First-principles data

amorphous InGaZnO4 of low density (5.53 g/cm³), O atom (bonded to 2 Ga and 1 Zn; 2.56 Å from the defect) at an O vacancy holding two H (charge 0; as two H on metals; the missing O was bonded to 3 In and 1 Ga; nearest metals Ga at 1.9 Å, In at 2.3 Å, In at 2.4 Å, In at 2.8 Å and In at 3.6 Å) by HSE06 on r²SCAN geometries (remark: such values missed their lab check; a learned potential made the glass; includes a lasting rearrangement of the glass) => ¹⁷O NMR quadrupolar coupling parameter C_Q 5.40 MHz
amorphous In-Ga-Zn oxide (In:Ga:Zn = 1:1:4), O atom (neighbours In at 2.05 Å (which has 4 O), In at 2.25 Å (6 O), In at 2.27 Å (6 O), Zn at 2.28 Å (4 O); 1.96 Å from the defect) at an O vacancy (charge +2; the missing O was bonded to 1 In and 3 Zn; nearest metals Zn at 1.9 Å, Zn at 2.1 Å, In at 2.2 Å, Zn at 2.5 Å and Zn at 3.6 Å) by LAK on r²SCAN geometries (remark: such values missed their lab check; a learned potential made the glass) => ¹⁷O NMR quadrupolar coupling parameter C_Q 2.49 MHz, asymmetry parameter of the nuclear quadrupole interaction 0.65
amorphous In-Ga-Zn oxide (In:Ga:Zn = 4:2:3), O atom (bonded to 2 In, 1 Ga and 1 Zn; 3.26 Å from the defect) at an O vacancy (charge 0; the missing O was bonded to 3 In and 1 Zn; nearest metals Zn at 1.8 Å, In at 2.1 Å, In at 2.6 Å, In at 2.7 Å and Ga at 3.1 Å) by LAK on r²SCAN geometries (remark: such values missed their lab check; a learned potential made the glass) => ¹⁷O NMR quadrupolar coupling parameter C_Q -2.78 MHz
amorphous phase of In-Ga-Zn-O with 10:1:1 cation stoichiometry, O atom (bonded to 4 In; 3.02 Å from the defect) at an O vacancy (charge +2; the missing O was bonded to 4 In; nearest metals In at 2.3 Å, In at 2.4 Å, In at 2.4 Å, In at 2.8 Å and In at 3.4 Å) by HSE06 on r²SCAN geometries (remark: such values missed their lab check; a learned potential made the glass) => ¹⁷O NMR quadrupolar coupling parameter C_Q 1.82 MHz
amorphous In-Ga-Zn oxide (In:Ga:Zn = 1:1:2), O atom (bonded to 2 In, 1 Ga and 1 Zn; 2.99 Å from the defect) at an O vacancy (charge 0; the missing O was bonded to 1 In, 1 Ga and 2 Zn; nearest metals Zn at 1.8 Å, Ga at 2.1 Å, In at 2.5 Å, Zn at 2.6 Å and Zn at 2.9 Å) by r2SCAN meta-GGA (remark: such values missed their lab check; a learned potential made the glass) => ¹⁷O NMR quadrupolar coupling parameter C_Q -2.74 MHz, asymmetry parameter of the nuclear quadrupole interaction 0.56
amorphous In-Ga-Zn oxide (In:Ga:Zn = 3:1:1), O atom (bonded to 2 In, 1 Ga and 1 Zn at 1.91 to 2.24 Å) (the lower in coupling of 2 such), defect-free, quenched sample 1 by r2SCAN meta-GGA (remark: such values missed their lab check; a learned potential made the glass; the sign means little, as η is near 1) => ¹⁷O NMR quadrupolar coupling parameter C_Q -1.92 MHz, asymmetry parameter of the nuclear quadrupole interaction 0.91
amorphous In-Ga-Zn oxide (In:Ga:Zn = 2:1:3), O atom (bonded to 1 In and 2 Zn; to 2 In and 2 Zn without the defect; 3.11 Å from the defect) at an O vacancy holding two H (charge +2; as one H on metal and a hydroxyl; the missing O was bonded to 1 In and 3 Zn; nearest metals Zn at 1.7 Å, Zn at 2.2 Å, Zn at 2.2 Å, In at 2.5 Å and Zn at 3.0 Å) by HSE06 on r²SCAN geometries (remark: such values missed their lab check; a learned potential made the glass) => ¹⁷O NMR quadrupolar coupling parameter C_Q -3.95 MHz
amorphous In-Ga-O with In:Ga = 1:5, O atom (bonded to 1 In and 2 Ga; 2.95 Å from the defect) at interstitial H (charge -1; as a hydroxyl; nearest metals Ga at 2.5 Å, Ga at 2.5 Å, Ga at 2.7 Å, Ga at 3.0 Å and Ga at 3.1 Å) by HSE06 on r²SCAN geometries (remark: such values missed their lab check; a learned potential made the glass; metals trap two of the electrons, and in HSE06 such forms are almost never as stable as charge +1; includes a lasting rearrangement of the glass) => ¹⁷O NMR quadrupolar coupling parameter C_Q 5.16 MHz
amorphous In-Ga oxide (In:Ga = 1:2), O atom (bonded to 1 In and 2 Ga; 2.29 Å from the defect) at an O vacancy (charge 0; the missing O was bonded to 1 In and 3 Ga; nearest metals In at 1.8 Å, Ga at 1.9 Å, Ga at 2.3 Å, Ga at 2.3 Å and Ga at 3.2 Å) by r2SCAN meta-GGA (remark: such values missed their lab check; a learned potential made the glass) => ¹⁷O NMR quadrupolar coupling parameter C_Q -3.57 MHz, asymmetry parameter of the nuclear quadrupole interaction 0.81
amorphous In-Zn-O with In:Zn = 1:1, O atom (bonded to 3 In and 1 Zn; 3.04 Å from the defect) at an O vacancy holding two H (charge 0; as two H on metals; the missing O was bonded to 2 In and 1 Zn; nearest metals Zn at 1.9 Å, In at 2.0 Å, In at 2.1 Å, In at 3.1 Å and In at 3.4 Å) by LAK on r²SCAN geometries (remark: such values missed their lab check; a learned potential made the glass; includes a lasting rearrangement of the glass; the sign means little, as η is near 1) => ¹⁷O NMR quadrupolar coupling parameter C_Q -1.63 MHz
amorphous Ga-Zn-O with Ga:Zn = 2:1, O atom (bonded to 3 Ga; 2.85 Å from the defect) at an O vacancy holding two H (charge 0; as two H on metals; the missing O was bonded to 3 Ga; nearest metals Ga at 1.9 Å, Ga at 2.0 Å, Ga at 2.4 Å, Ga at 3.3 Å and Ga at 3.4 Å) by HSE06 on r²SCAN geometries (remark: such values missed their lab check; a learned potential made the glass) => ¹⁷O NMR quadrupolar coupling parameter C_Q 6.21 MHz
amorphous phase of In-Ga-Zn-O with 1:3:2 cation stoichiometry, O atom (bonded to 2 In and 1 Ga; 3.40 Å from the defect) at interstitial H (charge -1; as a hydroxyl; nearest metals Zn at 2.6 Å, Ga at 2.6 Å, Ga at 2.7 Å, In at 3.3 Å and In at 3.3 Å) by r2SCAN meta-GGA (remark: such values missed their lab check; a learned potential made the glass; metals trap two of the electrons, and in HSE06 such forms are almost never as stable as charge +1) => ¹⁷O NMR quadrupolar coupling parameter C_Q 3.75 MHz, asymmetry parameter of the nuclear quadrupole interaction 0.29
amorphous In-Ga-O with In:Ga = 3:1, O atom (bonded to 2 In and 1 Ga; 3.10 Å from the defect) at interstitial H (charge +1; as a hydroxyl; nearest metals Ga at 2.5 Å, In at 2.7 Å, Ga at 2.9 Å, Ga at 3.2 Å and In at 3.2 Å) by r2SCAN meta-GGA (remark: such values missed their lab check; a learned potential made the glass) => ¹⁷O NMR quadrupolar coupling parameter C_Q 5.28 MHz, asymmetry parameter of the nuclear quadrupole interaction 0.09
amorphous In-Ga-Zn oxide (In:Ga:Zn = 3:1:2), O atom (bonded to 1 In and 3 Zn; 3.04 Å from the defect) at an O vacancy holding one H (charge +1; as H on metal; the missing O was bonded to 1 In, 1 Ga and 2 Zn; nearest metals Ga at 1.7 Å, In at 2.2 Å, Zn at 2.9 Å, Zn at 3.0 Å and Zn at 3.0 Å) by r2SCAN meta-GGA (remark: such values missed their lab check; a learned potential made the glass; includes a lasting rearrangement of the glass) => ¹⁷O NMR quadrupolar coupling parameter C_Q 4.40 MHz, asymmetry parameter of the nuclear quadrupole interaction 0.23
amorphous Ga-Zn oxide (Ga:Zn = 1:5), O atom (neighbours Zn at 1.86 Å (which has 4 O), Zn at 1.90 Å (4 O), Zn at 1.93 Å (4 O); 2.78 Å from the defect) at an O vacancy holding one H (charge -1; as H on metal; the missing O was bonded to 4 Zn; nearest metals Zn at 1.8 Å, Zn at 1.8 Å, Zn at 2.2 Å, Zn at 2.7 Å and Zn at 3.3 Å) by LAK on r²SCAN geometries (remark: such values missed their lab check; a learned potential made the glass; metals trap two of the electrons, and in HSE06 such forms are almost never as stable as charge +1) => ¹⁷O NMR quadrupolar coupling parameter C_Q 3.65 MHz, asymmetry parameter of the nuclear quadrupole interaction 0.52
amorphous In-Ga-Zn oxide (In:Ga:Zn = 5:1:6), O atom (bonded to 2 In, 1 Ga and 1 Zn; 2.98 Å from the defect) at an O vacancy (charge +2; the missing O was bonded to 2 In and 2 Zn; nearest metals Zn at 1.9 Å, In at 2.2 Å, In at 2.3 Å, Zn at 2.6 Å and Ga at 3.2 Å) by HSE06 on r²SCAN geometries (remark: such values missed their lab check; a learned potential made the glass) => ¹⁷O NMR quadrupolar coupling parameter C_Q 3.81 MHz